compound	symmetry	system	method	remark	result
HgBa2Ca2Cu3O8	P4/mmm	-	DFT-PBEsol	-	density of states within about 0.4 eV of the Fermi energy 0.153 states/eV per atom
NbW2CN2	P3m1	at 4 GPa	DFT-PBEsol	-	density of states within about 0.4 eV of the Fermi energy 0.513 states/eV per atom
Co2 Ge8 Ni3 Pd3	Pm	-	DFT-r2SCAN	-	density of states within about 0.4 eV of the Fermi energy 0.343 states/eV per atom
Cu6 S5 Se1	Cm	-	DFT-PBEsol	-	density of states within about 0.4 eV of the Fermi energy 0.345 states/eV per atom
Ba3 O8 Ti3	C2/m	-2% [100] uniaxial strain	DFT-PBE	-	density of states within about 0.4 eV of the Fermi energy 0.307 states/eV per atom; spin polarization near the Fermi level 43.10 %; largest single-site spin moment (m_max) 0.458 μ_B; E_strain 3.578 meV atom⁻¹; uniaxial stress (tension positive) -3.861 GPa
HfTi4Se10	P-3m1	-1.2% biaxial strain in the (0001) plane	PBE+D3(BJ)	-	density of states within about 0.4 eV of the Fermi energy 0.303 states/eV per atom; E_strain 2.953 meV atom⁻¹; average of the two in-plane principal stresses (tension taken as positive) -1.656 GPa
GeWO5	Pmma	-	DFT-PBE	doubtful	density of states within about 0.4 eV of the Fermi energy 0.173 states/eV per atom
Pu2C3-type lanthanum sesquicarbide	-	-1.6% (001) biaxial strain	DFT-PBE	-	density of states within about 0.4 eV of the Fermi energy 0.665 states/eV per atom; E_strain 5.363 meV atom⁻¹; average of the two in-plane principal stresses (tension taken as positive) -3.173 GPa
Mo1 S8 Ta1 W2	Pmm2	+2.4% [100] uniaxial strain	GFN1-xTB (tight binding)	-	density of states within about 0.4 eV of the Fermi energy 0.288 states/eV per atom; E_strain 4.933 meV atom⁻¹; uniaxial stress (tension positive) 3.612 GPa
MnPO4 (manganese(III) phosphate)	Cmcm	-	DFT-PBEsol	-	density of states within about 0.4 eV of the Fermi energy 0.143 states/eV per atom; spin polarization near the Fermi level 99.92 %; largest single-site spin moment (m_max) 3.192 μ_B
ordered W0.75Mo0.25Te2	Pm	+2.25% [001] uniaxial strain	DFT-PBE	-	density of states within about 0.4 eV of the Fermi energy 0.295 states/eV per atom
ordered W0.5Mo0.5Te2	P21/m	shear strain of +3% between the [010] and [001] directions	DFT-PBE	-	density of states within about 0.4 eV of the Fermi energy 0.329 states/eV per atom